First-principles data

## magnesium mercury tin phosphide (MgHgSn2P4) in I-4, #82
r2SCAN+rVV10 with HSE06 band edges results
p-type pinning level above the valence band edge: 0.59 eV
EC − EF at the n-type dopability limit: -0.27 eV

## SrTiO3 in P4mm
r2SCAN with HSE06 band edges results
remark: By its imaginary polar vibration the perfect crystal would distort at 0 K, and these numbers are for the undistorted form
p-type pinning level above the valence band edge: 1.01 eV
EC − EF at the n-type dopability limit: -1.20 eV